First-principles data

bcc iron, (110) surface, 5.9 Å thin film | DFT-PBE | magnetization M 2.55 μ_B/atom
CoFe intermetallic in #65, (100) surface, 9.9 Å thin film | DFT-PBE | magnetization M 2.28 μ_B/atom
Co, (111) film, about 14 Å thick | LDA (VWN) | magnetization M 1.64 μ_B/atom
FeCo2 in P-3m1, (0001) surface, 6.2 Å film | DFT-PBE | magnetization M 1.98 μ_B/atom
tetragonal rutile vanadium dioxide, (001) surface, 4.2 Å thin film | WC | magnetization M 0.11 μ_B/atom
B20 CoGe in P213, (001) surface, 9.3 Å film | DFT-r2SCAN | magnetization M 0.35 μ_B/atom
tungsten vanadium molybdenum oxide (WV2MoO10) in #81, two-dimensional crystal, layer count 1 | vdW-DF-C09 | magnetization M 0.14 μ_B/atom
vanadium tin sulfide (VSnS4) in #12 | DFT-HSE06 | magnetization M 0.17 μ_B/atom
Ni (nickel) in #225, (001) surface, 6.9 Å thin film | DFT-PBEsol | magnetization M 0.66 μ_B/atom
L12 MnPt3 in Pm-3m, (111) surface, 11.2 Å film | DFT-PBEsol | magnetization M 1.10 μ_B/atom